Simulation summary

non-crystalline Ga-Zn oxide of metal composition Ga:Zn = 5:1, O atom (bonded to 3 Ga; 2.64 Å from the defect) at an O vacancy holding two H (charge +2; as one H on metal and a hydroxyl; the missing O was bonded to 3 Ga; nearest metals Ga at 1.6 Å, Ga at 2.6 Å, Ga at 3.0 Å, Ga at 3.3 Å and Ga at 3.3 Å) by HSE06 on r2SCAN geometries (remark: such values missed their lab check; a learned potential made the glass; the sign means little, as η is near 1) -> quadrupole coupling C_Q of ¹⁷O 4.59 MHz
non-crystalline Ga-Zn oxide of metal composition Ga:Zn = 2:1, O atom (bonded to 2 Ga and 1 Zn; 3.07 Å from the defect) at interstitial H (charge -1; as a hydroxyl; nearest metals Ga at 2.3 Å, Zn at 2.4 Å, Ga at 2.5 Å, Ga at 2.5 Å and Zn at 2.7 Å) by LAK on r2SCAN geometries (remark: such values missed their lab check; a learned potential made the glass; metals trap two of the electrons; includes a lasting rearrangement of the glass) -> quadrupole coupling C_Q of ¹⁷O 5.23 MHz
non-crystalline In-Zn oxide of metal composition In:Zn = 2:1, O atom (bonded to 2 In and 2 Zn; 3.37 Å from the defect) at an O vacancy holding two H (charge +2; as one H on metal and a hydroxyl; the missing O was bonded to 1 In and 2 Zn; nearest metals Zn at 1.7 Å, In at 2.1 Å, Zn at 2.5 Å, In at 3.4 Å and In at 3.5 Å) by r2SCAN (remark: such values missed their lab check; a learned potential made the glass) -> quadrupole coupling C_Q of ¹⁷O 1.79 MHz, field-gradient asymmetry η 0.52
non-crystalline In-Zn oxide of metal composition In:Zn = 5:1, O atom (bonded to 4 In; 2.78 Å from the defect) at an O vacancy holding two H (charge 0; as two H on metals; the missing O was bonded to 2 In and 1 Zn; nearest metals Zn at 2.0 Å, In at 2.2 Å, In at 2.5 Å, Zn at 2.7 Å and In at 3.5 Å) by LAK on r2SCAN geometries (remark: such values missed their lab check; a learned potential made the glass; includes a lasting rearrangement of the glass) -> quadrupole coupling C_Q of ¹⁷O 1.99 MHz
amorphous In-Ga oxide (In:Ga = 1:5), O atom (bonded to 3 Ga at 1.82 to 2.02 Å), defect-free, quenched sample 4 by HSE06 on r2SCAN geometries (remark: such values missed their lab check; a learned potential made the glass) -> quadrupole coupling C_Q of ¹⁷O 4.61 MHz
amorphous oxide with a metal composition of In:Ga:Zn = 5:1:3, O atom (bonded to 1 In and 2 Ga; 3.64 Å from the defect) at an O vacancy with one H 2.5 Å away (charge -1; as H on metal; the missing O was bonded to 2 In, 1 Ga and 1 Zn; the metals nearest to the vacant site are In at 1.8 Å, In at 1.9 Å, In at 2.7 Å, In at 3.3 Å and Ga at 3.6 Å) by LAK on r2SCAN geometries (remark: such values missed their lab check; a learned potential made the glass; it may ionize in a larger cell; metals trap two of the electrons, and in HSE06 such forms are almost never as stable as charge +1) -> quadrupole coupling C_Q of ¹⁷O 3.46 MHz
non-crystalline Ga-Zn oxide of metal composition Ga:Zn = 1:1, O atom (bonded to 2 Ga and 1 Zn; 3.47 Å from the defect) at interstitial H (charge -1; as H on metal; nearest metals Zn at 1.7 Å, Zn at 1.7 Å, Ga at 3.1 Å, Ga at 3.2 Å and Ga at 3.4 Å) by HSE06 on r2SCAN geometries (remark: such values missed their lab check; a learned potential made the glass; usually not the lowest form at this charge) -> quadrupole coupling C_Q of ¹⁷O 4.33 MHz
amorphous oxide with a metal composition of In:Ga:Zn = 1:2:1, O atom (bonded to 2 Ga and 1 Zn; 3.44 Å from the defect) at an O vacancy holding one H (charge -1; as H on metal; the missing O was bonded to 2 In and 1 Ga; nearest metals Zn at 1.6 Å, Ga at 1.7 Å, In at 2.3 Å, In at 2.5 Å and In at 3.7 Å) by LAK on r2SCAN geometries (remark: such values missed their lab check; a learned potential made the glass; metals trap two of the electrons, and in HSE06 such forms are almost never as stable as charge +1) -> quadrupole coupling C_Q of ¹⁷O 4.15 MHz
non-crystalline In-Ga oxide of metal composition In:Ga = 3:1, O atom (bonded to 3 In; 3.42 Å from the defect) at interstitial H (charge -1; as a hydroxyl; nearest metals Ga at 2.7 Å, Ga at 2.7 Å, In at 2.8 Å, In at 2.8 Å and Ga at 3.2 Å) by LAK on r2SCAN geometries (remark: such values missed their lab check; a learned potential made the glass; metals trap two of the electrons, and in HSE06 such forms are almost never as stable as charge +1; includes a lasting rearrangement of the glass) -> quadrupole coupling C_Q of ¹⁷O 3.98 MHz
non-crystalline In-Zn oxide of metal composition In:Zn = 1:2, O atom (bonded to 3 In and 1 Zn; 2.17 Å from the defect) at interstitial H (charge +1; as a hydroxyl; nearest metals Zn at 2.4 Å, Zn at 2.5 Å, In at 2.7 Å, In at 2.7 Å and Zn at 3.0 Å) by r2SCAN (remark: such values missed their lab check; a learned potential made the glass) -> quadrupole coupling C_Q of ¹⁷O 1.92 MHz, field-gradient asymmetry η 0.84
amorphous oxide with a metal composition of In:Ga:Zn = 3:2:1, O atom (of a hydroxyl; neighbours Ga at 1.96 Å (which has 4 O), In at 2.17 Å (6 O); H at 0.973 Å; 0.97 Å from the defect) at interstitial H (charge -1; as a hydroxyl; nearest metals Ga at 2.5 Å, In at 2.6 Å, Zn at 2.6 Å, Zn at 3.0 Å and In at 3.1 Å) by r2SCAN (remark: such values missed their lab check; a learned potential made the glass; it may ionize in a larger cell; metals trap two of the electrons, and in HSE06 such forms are almost never as stable as charge +1; includes a lasting rearrangement of the glass) -> quadrupole coupling C_Q of ¹⁷O -6.24 MHz, field-gradient asymmetry η 0.62
amorphous oxide with a metal composition of In:Ga:Zn = 4:1:1, O atom (bonded to 3 In and 1 Ga; 3.45 Å from the defect) at an O vacancy (charge 0; the missing O was bonded to 3 In and 2 Zn; nearest metals In at 1.5 Å, In at 2.3 Å, In at 2.4 Å, Zn at 2.4 Å and Zn at 2.5 Å) by HSE06 on r2SCAN geometries (remark: such values missed their lab check; a learned potential made the glass) -> quadrupole coupling C_Q of ¹⁷O -1.47 MHz